First-principles data

| formula | space group | case | method | valence band maximum below the vacuum level [eV] |
|---|---|---|---|---|
| BaCuAs | I41md | (110) surface, 6.2 Å film | PBEsol | 3.14 |